Task: estimate the MVS result for MoPt4Se10 (space group C2/m).
Answer: density of states within about 0.4 eV of the Fermi level 0.204 states/eV per atom, spin polarisation near the Fermi level 55.94 % and largest spin moment on one atom 2.072 μB

Q: What does TPSS give for Zr<sub>4</sub>NO (space group I4<sub>1</sub>md) (-3% [001] uniaxial strain, lateral dimensions fixed) (remark: doubtful: the average over energy may be far from the value at the Fermi level itself, and can even change the other way)?
A: The density of states within about 0.4 eV of the Fermi level is 0.493 states/eV per atom.

Task: estimate the AM05 result for Si<sub>5</sub>S<sub>6</sub> (space group C2/m) (-0.8% [100] uniaxial strain).
Answer: density of states within about 0.4 eV of the Fermi level 0.297 states/eV per atom

Task: estimate the r2SCAN meta-GGA result for CaLaY<sub>2</sub>Te<sub>4</sub> (space group Imma) (Imma site ordering, fraction of unlike pairs = 46%).
Answer: density of states within about 0.4 eV of the Fermi level 0.526 states/eV per atom and energy relative to the P2/m order 0.002 meV/atom